We ran r2SCAN ΔSCF on Ta_{W} in 2H-WSe2 (2H polytype, at the measured lattice, charge -1, atom: Se with 2 W at 2.53 Å and 1 Ta at 2.56 Å, 2.6 Å from the defect) (remark: such values missed their lab check, which had only other elements) and found that its ΔE_B(Se 3d) relative to the perfect crystal is -0.61 eV, its initial-state contribution to the Se 3d core-level shift relative to the perfect crystal is -0.64 eV and its screening contribution to the Se 3d binding-energy shift with respect to the pristine crystal is 0.03 eV. We ran PBEsol ΔSCF on r2SCAN geometries on Se on O's site in wurtzite ZnO (P63mc) (charge +2, atom: Se with 1 O at 1.94 Å and 4 Zn at 2.39 to 2.61 Å, part of the defect) (remark: such values missed their lab check, which had only other elements; less sure, as charge may have moved towards the hole) and found that its Se 3d core-level binding energy shift relative to substitutional Se on the O site in charge state 0 is 2.14 eV.